Calculated properties

crystal & space group & theory & remark & ΔH$_f$ [eV per atom] \\
\hline
tetragonal B1 Ga1 Li2 S4 & I-4, tetragonal & MACE-MPA-0 (machine-learned potential) & - & -0.89 \\
Hf4LiCu & Cmmm & DFT (r2SCAN) & - & 0.00 \\
cubic aluminum vanadate & F-43m, cubic & hybrid DFT (HSE06) & - & -2.78 \\
hexagonal Al1 Hf1 Zn4 & P6/mmm, hexagonal & DFT-LDA & - & -0.20 \\
rhombohedral Br1 Cs1 F2 & R-3m, rhombohedral & AM05 & - & -1.80 \\
rhombohedral Pb4 Se2 Sn1 Te3 & R3m, rhombohedral & DFT (PBEsol) & - & -0.42 \\
rhombohedral Ag3 Nb1 S3 Se1 & R3m, rhombohedral & DFT-LDA & - & -0.48 \\
rhombohedral Ag3 Cl6 Sc1 & R-3, rhombohedral & DFT (r2SCAN) & - & -1.35 \\
rhombohedral Bi1 P2 Rb1 Zn4 & R-3m, rhombohedral & optB86b-vdW & doubtful: it includes the strain energy of another functional's geometry & -0.18 \\
orthorhombic Ir1 Mo1 Rh1 V1 & Pmmm, orthorhombic & MS-PBEl & - & -0.38 \\
monoclinic Ag2 As1 Bi1 O6 & C2, monoclinic & DFT (r2SCAN) & - & -0.80 \\
monoclinic Au1 In1 Te4 & C2/m, monoclinic & MS-B86bl & - & -0.13 \\